{"formula": "sodalite-type Ca4Al6O13", "xc": "TDDFT on the F centre (PBE0, in an embedded cluster)", "mean F-band absorption energy E_abs from time-dependent DFT [eV]": 3.18, "lowest F-center absorption energy (TDDFT) [eV]": 3.18, "splitting of the F-center band components at the TD-DFT level [eV]": 0.00}
{"formula": "Cs2MgBr4", "sg": "I4/mmm", "xc": "TDDFT on the F centre (PBE0, in an embedded cluster)", "mean F-band absorption energy E_abs from time-dependent DFT [eV]": 2.37, "lowest F-center absorption energy (TDDFT) [eV]": 1.96, "splitting of the F-center band components at the TD-DFT level [eV]": 0.62}
{"formula": "KLiO", "sg": "P4/nmm, no. 129", "xc": "TDDFT on the F centre (PBE0, in an embedded cluster)", "mean F-band absorption energy E_abs from time-dependent DFT [eV]": 3.78, "lowest F-center absorption energy (TDDFT) [eV]": 3.36, "splitting of the F-center band components at the TD-DFT level [eV]": 0.62}
{"formula": "wurtzite BeTe", "sg": "P63mc", "xc": "TDDFT on the F centre (PBE0, in an embedded cluster)", "mean F-band absorption energy E_abs from time-dependent DFT [eV]": 1.83, "lowest F-center absorption energy (TDDFT) [eV]": 1.75, "splitting of the F-center band components at the TD-DFT level [eV]": 0.13}
{"formula": "rock-salt LiF", "xc": "TDDFT on the F centre (PBE0, in an embedded cluster)", "mean F-band absorption energy E_abs from time-dependent DFT [eV]": 5.49, "lowest F-center absorption energy (TDDFT) [eV]": 5.49, "splitting of the F-center band components at the TD-DFT level [eV]": 0.00}
{"formula": "Na8OS3", "sg": "I4/mmm, no. 139", "xc": "TDDFT on the F centre (PBE0, in an embedded cluster)", "mean F-band absorption energy E_abs from time-dependent DFT [eV]": 2.62, "lowest F-center absorption energy (TDDFT) [eV]": 2.34, "splitting of the F-center band components at the TD-DFT level [eV]": 0.84}
{"formula": "cubic BaF2", "sg": "Fm-3m", "xc": "TDDFT on the F centre (PBE0, in an embedded cluster)", "mean F-band absorption energy E_abs from time-dependent DFT [eV]": 2.24, "lowest F-center absorption energy (TDDFT) [eV]": 2.24, "splitting of the F-center band components at the TD-DFT level [eV]": 0.00}
{"formula": "CsCl-type CsI", "xc": "TDDFT on the F centre (PBE0, in an embedded cluster)", "mean F-band absorption energy E_abs from time-dependent DFT [eV]": 1.98, "lowest F-center absorption energy (TDDFT) [eV]": 1.98, "splitting of the F-center band components at the TD-DFT level [eV]": 0.00}
{"formula": "rock-salt RbI", "sg": "Fm-3m", "xc": "TDDFT on the F centre (PBE0, in an embedded cluster)", "mean F-band absorption energy E_abs from time-dependent DFT [eV]": 1.94, "lowest F-center absorption energy (TDDFT) [eV]": 1.94, "splitting of the F-center band components at the TD-DFT level [eV]": 0.00}
{"formula": "LiMgOF", "sg": "P4/nmm, no. 129", "xc": "TDDFT on the F centre (PBE0, in an embedded cluster)", "mean F-band absorption energy E_abs from time-dependent DFT [eV]": 5.19, "lowest F-center absorption energy (TDDFT) [eV]": 5.10, "splitting of the F-center band components at the TD-DFT level [eV]": 0.27}
{"formula": "rock-salt CaO", "xc": "TDDFT on the F centre (PBE0, in an embedded cluster)", "mean F-band absorption energy E_abs from time-dependent DFT [eV]": 3.81, "lowest F-center absorption energy (TDDFT) [eV]": 3.81, "splitting of the F-center band components at the TD-DFT level [eV]": 0.00}
{"formula": "ordered Na0.5Li0.5F", "sg": "Pnma, no. 62", "xc": "TDDFT on the F centre (PBE0, in an embedded cluster)", "mean F-band absorption energy E_abs from time-dependent DFT [eV]": 4.18, "lowest F-center absorption energy (TDDFT) [eV]": 3.77, "splitting of the F-center band components at the TD-DFT level [eV]": 0.89}